Computed values

cubic GaP, Re replacing Ga, 1 in 16 by r2SCAN+D3(BJ) → substitutional energy 2.38 eV
Pt9MnLa2 in P4/mmm, #123, neutral Pt vacancy (site 3 of 4), 24-atom cell, from the pure elements by SevenNet-l3i5 (machine-learned potential) → defect formation enthalpy ΔH_f 0.90 eV